Computed values

1. iron(III) metaphosphate (space group P-1): r²SCAN+U electron density of states mass 22 m_e, effective density of conduction states at 300 K 2.6e+21 per cm³, distance to the next conduction band of its spin 0.00 eV, hole mass 21 m_e, hole density of states mass 12 m_e, effective density of valence states at 300 K 1.1e+21 per cm³
2. Zr2Ti2In3 (space group Cmmm): r²SCAN mean Bader basin volume (Zr) 18.6 Å³, mean Bader basin volume (Ti) 14.9 Å³, mean Bader basin volume (In) 25.9 Å³